Computed values

Within DFT (LDA), Ba2CaMgCd2P2As2 [Cm] (remark: doubtful: it includes the strain energy of another functional's geometry) is found to have a formation energy referenced to the Cmc21 phases of BaCaCdPAs and BaMgCdPAs of -3.418 meV atom⁻¹.